Calculated properties

At the DFT-r2SCAN level, AlScMnS4 in Imma, No. 74 shows a shear modulus μ of 39.0 GPa, a modulus of elasticity of 101 GPa, a Poisson's ratio (μ) of 0.30, a density of 3.04 g/cc, a bulk modulus of elasticity of 85.4 GPa and an AU of 0.27. According to r²SCAN+U+rVV10, Mn2CdBr6 in P-31m, No. 162 has a shear modulus μ of 11.1 GPa, a modulus of elasticity of 28.4 GPa, a Poisson's ratio (μ) of 0.28, a density of 4.70 g/cc, a bulk modulus of elasticity of 19.3 GPa and an AU of 2.2. According to r²SCAN+rVV10, C6H16Cu2N2O12 in P-1 has a shear modulus μ of 10.6 GPa, a modulus of elasticity of 27.9 GPa, a Poisson's ratio (μ) of 0.31, a density of 2.19 g/cc, a bulk modulus of elasticity of 20.7 GPa and an AU of 4.3. According to DFT-r2SCAN, Zn3Ba2As2O2 in I4/mmm, No. 139 has a shear modulus μ of 43.5 GPa, a modulus of elasticity of 108 GPa, a Poisson's ratio (μ) of 0.24, a density of 6.27 g/cc, a bulk modulus of elasticity of 66.5 GPa and an AU of 0.32. According to DFT-r2SCAN, Al17Pd8Si4 in I4_1/a, No. 88 has a shear modulus μ of 44.5 GPa, a modulus of elasticity of 119 GPa, a Poisson's ratio (μ) of 0.34, a density of 5.32 g/cc, a bulk modulus of elasticity of 122 GPa and an AU of 0.26. According to r²SCAN+rVV10, C6H14N4O2 in C2/c has a shear modulus μ of 13.1 GPa, a modulus of elasticity of 33.3 GPa, a Poisson's ratio (μ) of 0.27, a density of 1.46 g/cc, a bulk modulus of elasticity of 17.9 GPa and an AU of 8.0. According to r²SCAN+U, Cr(SO4)F in P-1 has a shear modulus μ of 38.6 GPa, a modulus of elasticity of 95.6 GPa, a Poisson's ratio (μ) of 0.24, a density of 3.39 g/cc, a bulk modulus of elasticity of 54.0 GPa and an AU of 3.7. At the DFT-r2SCAN level, Al11FeLa in C2/m, No. 12 shows a shear modulus μ of 48.6 GPa, a modulus of elasticity of 123 GPa, a Poisson's ratio (μ) of 0.26, a density of 3.71 g/cc, a bulk modulus of elasticity of 85.4 GPa and an AU of 0.42. At the DFT-r2SCAN level, Pt2Pd3Fe2 in C2/m, No. 12 shows a shear modulus μ of 68.9 GPa, a modulus of elasticity of 185 GPa, a Poisson's ratio (μ) of 0.34, a density of 13.4 g/cc, a bulk modulus of elasticity of 196 GPa and an AU of 1.0. At the DFT-r2SCAN level, CaY2Rh3 in P4/mmm shows a shear modulus μ of 37.7 GPa, a modulus of elasticity of 100 GPa, a Poisson's ratio (μ) of 0.33, a density of 7.32 g/cc, a bulk modulus of elasticity of 96.0 GPa and an AU of 0.01. According to DFT-r2SCAN, Nb3C2 in Fddd has a shear modulus μ of 120 GPa, a modulus of elasticity of 308 GPa, a Poisson's ratio (μ) of 0.28, a density of 7.66 g/cc, a bulk modulus of elasticity of 236 GPa and an AU of 0.09. According to DFT-r2SCAN, AgRh3Y4 in P4/mmm, No. 123 has a shear modulus μ of 33.2 GPa, a modulus of elasticity of 89.5 GPa, a Poisson's ratio (μ) of 0.35, a density of 7.66 g/cc, a bulk modulus of elasticity of 99.4 GPa and an AU of 0.15.